Calculated properties

Calculations on Sr_Zr–C_O in monoclinic zirconia (charge -1, spin 1/2, on the O site with 3 Zr at a mean 2.09 Å, about C1 symmetry, nucleus: Zr with 7 O at 2.05 to 2.27 Å, 3.13 Å from the atom with the most spin) with HSE06 (remark: the isotropic part lacks core polarization) yield a ⁹¹Zr anisotropic hyperfine coupling constant b (A∥ = a + 2b) of -2.04 MHz. With r²SCAN, we obtain for cobalt at a Σ7 (321)[1̄11] symmetrical tilt grain boundary in face-centered cubic iridium (Ir-site substitution, solute areal density 1.21 nm⁻²) a shortest Co–Ir interatomic distance of 2.69 Å, a Co solute Bader net charge of 0.62 e, a solute-induced expansion normal to the boundary (relative to the clean boundary) of -0.02 Å and a Co impurity moment of 1.99 Bohr magnetons. With RPBE//rev-vdW-DF2, we obtain for the reaction Rh(CH2CHCHCH2)(Cp)* → Rh(Cp)* + CH2CHCHCH2* on Rh(211) precovered with 11.2 H per nm² (1.78 nm² cell) (remark: it binds differently on the clean surface) a ΔEa,app (covered − clean), with gas-phase reference states of 1.25 eV. Calculations on W on Hf's site next to interstitial H in HfZrO4 (Pc) (net spin 2 μB at charge -1 and 1 μB at charge -2, in a metastable form at charge -1) with r²SCAN (remark: this method missed its lab check) yield an ε(-/2-) − Ev of 3.70 eV and an Ec − ε(-/2-) of 0.76 eV. Calculations on Ir(hfac)(CO) + CH₃OH → IrH(CH₃O)(hfac)(CO) (gas phase, oxidative addition) (hfac: hexafluoroacetylacetonate) with PBE0-D3(BJ)//ωB97X-D3(BJ) (remark: the same calculation in ωB97M-V missed its lab check on transition metals' reaction enthalpies) yield a ΔH of reaction at 298 K of -125.1 kJ/mol. With r²SCAN, we obtain for an O atom (bonded to 1 In and 2 Ga; 2.86 Å from the defect) at an O vacancy holding one H (charge +1; as H on metal; the missing O was bonded to 3 Ga; nearest metals Ga at 1.7 Å, Ga at 1.9 Å, Ga at 2.2 Å, In at 3.2 Å and Ga at 3.7 Å) in non-crystalline In-Ga oxide of metal composition In:Ga = 1:2 (remark: not checked against measurements; a learned potential made the glass; includes a lasting rearrangement of the glass; without the cell's charged background, about 0.2 eV higher per unit of positive charge; with the core hole its sign may differ) an initial-state contribution to the O 1s binding energy shift from the average over O atoms in the defect-free film of 0.14 eV and an initial-state O 1s core-level shift (CLS) from the same atom's binding energy in the pristine structure of -0.03 eV. With DD-r2SCAN, we obtain for B on Si's site next to C on Si's site in beta-Si3N4 (P63/m) (net spin 1 μB at charge 0 and 0 μB at charge -1, in a metastable form at charge -1) (remark: the pair isn't bound at some charges; such values missed their lab check) a vertical emission energy for radiative capture of an electron by the defect in charge state 0 of 3.66 eV, a vertical absorption energy for exciting an electron from the defect at charge -1 to the conduction band of 5.61 eV, a vertical transition energy for radiative hole capture, initial charge state -1 of 1.34 eV and a vertical hole photoionization energy of the defect in charge state 0 of 3.29 eV. With LDA, we obtain for Ba/Nb co-doped tetragonal ZrO₂ (P42/nmc) with 6.25% Ba and 12.5% Nb on the cation sites (relaxed lattice parameters and positions (zero stress), one Zr₂₆Nb₄Ba₂O₆₄ SQS, no configurational averaging) (remark: not checked against measurements; the tetragonal cell is distorted, and is tetragonal only on average; the cell is held, and may deform if free) a direction-averaged optical permittivity of 5.56. With PBEsol ΔSCF on r2SCAN+rVV10 geometries, we obtain for an O atom (bonded to H and C, and to Hf of the surface; donating an H bond to O) of intact adsorbed EtOH on clean surface of HfO₂ in the amorphous phase (0.84 nm⁻² coverage) (remark: its lab check passed, but had no case like this; one small patch, and a learned potential made the glass; at best metastable, as a reacted form is lower) a BE(O 1s) relative to E_vac of the surface prior to adsorption (single-line experimental calibration) of 537.92 eV and a binding energy offset of the oxygen 1s photoemission peak from the substrate's own peak of 2.15 eV. Calculations on V_Hf–Cᵢ in HfAl (#63) with RPBE (remark: not checked against measurements; a lower pair with a displaced host atom isn't counted; only metastable, as the same atoms are lower as a pair) yield a relative formation energy of C (most stable site = 0) under extreme Hf-rich conditions, at which a native defect forms at no energy cost of 3.54 eV, a relative formation energy of C (most stable site = 0) under extreme Al-rich conditions, at which a native defect forms at no energy cost of 2.36 eV and a ΔEf relative to the most stable C site (midpoint chemical potentials) of 2.95 eV. Calculations on the etch reaction LaCl3(s) + 3 HCOOH(g) → La(HCOO)3(g) + 3 HCl(g) of LaCl₃ bulk phase (P63/m) with RPBE//r2SCAN+rVV10 (remark: only r2SCAN+rVV10 has a lab check's verdict) yield a net reaction energy per atom removed of 1.46 eV. Calculations on Sb_6 on W(110)-(2×1)-O (0.5 ML, threefold hollow sites) (no reaction with the surface) with PBEsol (remark: the same calculation in r2SCAN+rVV10 missed its lab check; the flat form isn't level) yield an E(heaped or upright) − E(flat-lying) of 0.78 eV. With transition-state theory on PBEsol with r2SCAN+rVV10's prefactor, we obtain for a single Co adatom on Ta(110) with Mo in a quarter of its top layer (remark: not checked against measurements; functionals disagree on its spin; the added element's arrangement is assumed) an adatom hop rate per path along the easy diffusion direction at 25 °C of 1.0 s⁻¹, an adatom hop rate per path along the easy diffusion direction at 100 °C of 320 s⁻¹, an adatom hop rate per path along the easy diffusion direction at 250 °C of 220000 s⁻¹ and an adatom hop rate per path along the easy diffusion direction at 400 °C of 8.6e+06 s⁻¹. Calculations on polar orthorhombic (Pca21) HfO2 with uncompensated vacancies on 3.12% of the O sites ((001) film at +2% biaxial strain, Hf32O62 cell, uniform polarization reversal with the polar and spacer layers swapping roles) with LDA (remark: not checked against measurements) yield a polarisation switching barrier of 41.6 meV per formula unit, an end-point energy difference of the switching path (final minus initial) at fixed dopant arrangement of 15.8 meV per formula unit and a ½ΔP on switching, c-axis component of 52.3 μC cm⁻². Calculations on the band of the Si-H stretch of SiH bonded to Ge and two Si (one mode per cell) at the reacting site before the step Br* + H* → HBr(g) (at two bonded surface atoms (Ge-Br and Ge-H)) on Si(110) covered with hydrogen except at the reacting site (supercell cross-section 1.3 nm²) with rev-vdW-DF2 yield a vibrational frequency in the harmonic approximation of 2085 1/cm. With HSE06, we obtain for Ca on Ga's site in wurtzite GaN (P63mc) (charge 0, spin 1/2, about Cs symmetry, nucleus: N with 3 Ga at 1.96 to 1.98 Å and 1 Ca at 2.26 Å, with the most spin) a smallest-magnitude principal value of the ¹⁴N hyperfine tensor of -8.03 MHz, a nitrogen-14 hyperfine interaction tensor eigenvalue with the middle absolute value of -8.08 MHz, a principal ¹⁴N hyperfine coupling constant of largest magnitude of 100 MHz and a core-polarization contribution to the ¹⁴N isotropic hyperfine coupling constant of -36.7 MHz.